Formula; Symmetry; Case; Theory; Remark; Result
β-Si3N4 (10-10) facet functionalized with NH2 at 4.5/nm² and NH at 4.5/nm²; -; "surface N atom (bonded to 2 H and Si, and to Hf of the adsorbate; donating an H bond to N; level with the adsorbate-free surface's top heavy atom) beside the adsorbed product of the step N-H* + Hf(NMe2)4 → N-Hf(NMe2)3* + HNMe2, coverage 0.76 per nm²"; r²SCAN+rVV10; the product may have lower forms; "shortest bond length N-H 1.02 Å; longest bond length N-H 1.03 Å; bond length N-Si 1.78 Å; bond length N-Hf (to the adsorbate) 2.37 Å; hydrogen-bond length from H to its acceptor (donated to N) 1.89 Å"
carbon dangling bond with three silicon back bonds near the interface between SiO2 and the polar surfaces of 4H-SiC; -; 0.8 Å into the 4H-SiC from interface 2, the C face, (000-1), of 4H-SiC against SiO2, total charge +1, reaction: C-H → bare C + H in a nearby bond; HSE06 hybrid DFT; "one path at one site in one model; this method missed its lab check"; reverse barrier 0.82 eV
SiCl2F2* -> SiCl2F* + F* on PtSi(011) with Si termination, in the b < a < c setting; -; -; harmonic transition-state theory on rev-vdW-DF2; this method missed its lab check on barriers; "log10 of the forward rate constant in s⁻¹ (200 °C) 3.9; log10 of the forward rate constant in s⁻¹ (300 °C) 5.4; log10 of the forward rate constant in s⁻¹ (400 °C) 6.4; log10 of the backward rate constant in s⁻¹ (300 °C, per site at unit coverages) -4.7; log10 of the reaction probability per collision from the gas (300 °C) -8.2"
substrate-free cubic CeO2 film (Fm-3m fluorite phase, (111) orientation, 5 cation layers); -; with 1 H2O taken up on each face per 51 Å² cell; PBEsol on r²SCAN+rVV10 geometries; "not checked against measurements; sensitive to the arrangement of H"; magnitude of the difference between its faces' vacuum levels 0.01 eV
the reaction CH3NH* → CH2NH* + H* on Al-terminated γ-TiAl(110); -; -; r²SCAN+rVV10//rev-vdW-DF2; "not checked against measurements; the slab's lower magnetic state isn't used"; reaction energy (each species adsorbed separately) 0.26 eV
the reaction COOH* → CO2* + H* on Si-terminated MnP-type RhSi(011) (axes b < a < c); -; -; optB88-vdW//rev-vdW-DF2; the same calculation in rev-vdW-DF2 missed its lab check; activation barrier from the adsorbed reactant 0.76 eV
bare Co(0001); -; "tricarbonyl(trimethylenemethane)ruthenium adsorbed on a full inhibitor layer of 3-hexyne (bound by hexyne → C6H9* + ½ H2; 3.4 per nm²), less one molecule per cell,, 1.47 nm² cell"; transition-state theory on r²SCAN+rVV10; "not checked against measurements; the reference layer relaxed to a lower form; with estimated vibrations"; "Arrhenius activation energy of molecular desorption (250 °C) 0.97 eV; log10 of the prefactor of molecular desorption in s⁻¹ (250 °C) 18.4; log10 of the rate constant of molecular desorption in s⁻¹ (150 °C) 6.8; log10 of the rate constant of molecular desorption in s⁻¹ (250 °C) 9.0; log10 of the rate constant of molecular desorption in s⁻¹ (350 °C) 10.5"
RuAl; Pm-3m; interstitial F, under 1 bar of F2, if no compound forms; r²SCAN+rVV10 on rescaled r²SCAN geometries; not checked against measurements; "log10 of the solubility in F atoms per host atom (100 °C) -15.5; log10 of the solubility in F atoms per host atom (400 °C) -10.1; log10 of the solubility in F atoms per host atom (800 °C) -7.6"
amorphous SiO2 surface at a coverage of 4.1 OH per nm²; -; "F atom (bonded to Ta; F-Ta 1.84 Å) of intact adsorbed TaF5, coverage 0.69 per nm²"; r²SCAN ΔSCF on r²SCAN+rVV10 geometries; "not checked against measurements; one small patch, and a learned potential made the glass; the surface is metastable, as it has a lower form"; "core-level F 1s binding-energy shift (relative to F bonded to Ta in gaseous TaF5, 1.84 Å from its heavy neighbour) -1.38 eV; initial-state part of the F 1s shift (relative to F bonded to Ta in gaseous TaF5, 1.84 Å from its heavy neighbour) -0.64 eV; final-state (screening) part of the F 1s shift (relative to F bonded to Ta in gaseous TaF5, 1.84 Å from its heavy neighbour) -0.74 eV"
the gas-phase ion-pair formation e⁻ + GaH(OiPr) → Ga(OiPr)⁺ + H⁻ + e⁻; -; -; CCSD(T)//ωB97X-D3(BJ); not checked against measurements; thermochemical threshold energy at 0 K 9.26 eV
β-phase ZrF4(100); -; reaction Zr(CH3)* + F* + CH4(g) → Zr(CH3)2* + HF(g) at a top Zr atom (originally bonded to 6 F), 1.54 nm² cell; r²SCAN+rVV10; not checked against measurements; reaction energy of the ligand's uptake 2.62 eV
a-In-Ga-O (cation ratio In:Ga = 1:2); -; "Ga atom (neighbours O at 1.92, 1.96, 1.98, 2.00, 2.00 and 2.05 Å; nearest metal Ga at 2.86 Å; 4.53 Å from the defect) at an O vacancy (charge +1; the missing O was bonded to 2 In and 1 Ga; nearest metals Ga at 1.9 Å, In at 2.1 Å, In at 2.7 Å, Ga at 3.5 Å and Ga at 3.5 Å)"; HSE06 on r²SCAN geometries; "a learned potential made the glass; this form is never the stable one in HSE06"; "net s spin on the atom (in its PAW sphere) 0.002 electrons; net p spin on the atom (in its PAW sphere) 0.000 electrons; net d spin on the atom (in its PAW sphere) 0.000 electrons"
one Pb adatom on free-standing monolayer 1H-MoS2 with a 21.8° pentagon-heptagon tilt boundary containing S-S bonds; -; at the transition state for passing through; r²SCAN+rVV10; the spin state depends on the k-mesh; "Hirshfeld moment of Pb 0.00 μB; net spin moment 2 μB"
bare Mo(110); -; ordered monolayer of the carboxylic acid C11H5F17O2 (R-COOH → RCOO* + ½ H2, R = 1H,1H,2H,2H-perfluorodecyl), 2.38 molecules per nm², 1 per cell; optB88-vdW on rev-vdW-DF2 geometries; "this kind of calculation missed its lab check; such changes were mostly too negative; noisy by about 0.05 eV; a carboxylate has bent over, and binds through its carbon too"; change in work function on coating 0.57 eV
initially clean a-HfO2 after O → 2 Br exchange at 5.0 O sites per nm²; -; 1.20 nm² cell; r²SCAN+rVV10; "a rebuilt layer, which a real surface needn't reach; one patch of a glass that a learned potential made"; "mean Bader charge before the modification (lifted surface Hf bonded to 5 Br of the added atoms) 2.67 e; mean Bader charge after the modification (lifted surface Hf bonded to 5 Br of the added atoms) 2.25 e"
4H-CSi; -; Cl_C-O_i pair, 4H polytype, charge +1, on the C site with 4 Si at 1.89 Å, atom: O with 2 Si at 1.64 Å, part of the defect; r²SCAN ΔSCF; such values missed their lab check; "core-level O 1s binding-energy shift (relative to O on C's site at charge +2) -3.30 eV; initial-state part of the O 1s shift (relative to O on C's site at charge +2) -4.02 eV; final-state (screening) part of the O 1s shift (relative to O on C's site at charge +2) 0.72 eV"